[r2SCAN] CrCo3 in No. 139 (remark: doubtful): lowest Γ-point phonon frequency excluding acoustic modes (imaginary reported as negative) = 213.9 cm-1
[HISS] Ti6PdSb in No. 200: calculated band gap = 0.00 eV